{"compound": "surface reaction CH3CH_ads → CH2CH_ads + H_ads on single-crystal Pt(111)", "method": "r²SCAN+rVV10//rev-vdW-DF2", "remark": "the same calculation in rev-vdW-DF2 missed its lab check", "ETS − EIS, with the adsorbed reactant as initial state [eV]": 0.50}
{"compound": "amorphous Ga-Zn oxide (Ga:Zn = 5:1)", "system": "Ga atom (neighbours O at 1.86, 1.87 and 1.91 Å; H at 2.18 Å; nearest metal Ga at 3.07 Å; 1.7 Å from the defect) with the most spin in its sphere at an O vacancy holding one H (charge 0; as H on metal; the missing O was bonded to 3 Ga; nearest metals Ga at 1.7 Å, Ga at 1.8 Å, Ga at 2.0 Å, Ga at 3.2 Å and Ga at 3.5 Å)", "method": "r2SCAN meta-GGA", "remark": "not checked against measurements; a learned potential made the glass; this method's Ga and In couplings were 30 to 70% too small in two measured radicals; the isotropic part lacks core polarization; this form is never the stable one in HSE06", "⁶⁹Ga isotropic hyperfine coupling constant [MHz]": 2352, "⁶⁹Ga hyperfine tensor principal component with the smallest absolute value [MHz]": 2296, "intermediate-magnitude principal value of the ⁶⁹Ga hyperfine tensor [MHz]": 2297, "⁶⁹Ga hyperfine principal value (largest in magnitude) [MHz]": 2464}
{"compound": "the gas-phase dissociation GaH2F⁻ → GaH2 + F⁻", "method": "ωB97M-V//ωB97X-D3(BJ)", "remark": "not checked against measurements", "E_diss at 0 K [eV]": 2.77}
{"compound": "reaction RuCl* → Ru* + Cl* on Al-terminated RuAl(100) precovered with 5.6 CH3 per nm²", "system": "1.07 nm² cell", "method": "harmonic transition-state theory on r²SCAN+rVV10//rev-vdW-DF2", "remark": "the same calculation in rev-vdW-DF2 missed its lab check on clean surfaces' barriers", "log10 of the rate constant of the forward reaction in s⁻¹ at 200 °C": 11.8, "log10 of the rate constant of the forward reaction in s⁻¹ at 300 °C": 11.9, "log10 of the rate constant of the forward reaction in s⁻¹ at 400 °C": 12.0, "log10 kb (s⁻¹ per site, unit coverages) at 300 °C": 10.1}